DFT results

Within PET-OMat-S (machine-learned potential), ZrRhPtIn in No. 119 (remark: without LO-TO splitting) is found to have a highest phonon wavenumber at q = 0 (without LO–TO splitting) of 205 cm^-1.
Within SevenNet-l3i5 (machine-learned potential), Y2CrN in R-3m (+3% biaxial strain in the (0001) plane) is found to have a lowest optical phonon frequency at Γ (imaginary shown as negative) of 98.50 cm^-1.
Sr4SnS5 in I4/mmm was studied in PET-OMAD-S (machine-learned potential), where its lowest optical phonon frequency at Γ (imaginary shown as negative) equals -84.18 cm^-1.
Hf3Nb5Ru4 in No. 139 was studied in DFT-r2SCAN, where its cell length a equals 4.507 angstrom, its c lattice constant equals 20.43 angstrom, its theoretical density equals 11.24 g/cc, its mean distance to the closest neighbouring atom equals 2.792 angstrom, its minimum first-shell distance around Nb equals 2.754 angstrom and its maximum distance from Nb to its first-shell neighbors equals 3.201 angstrom.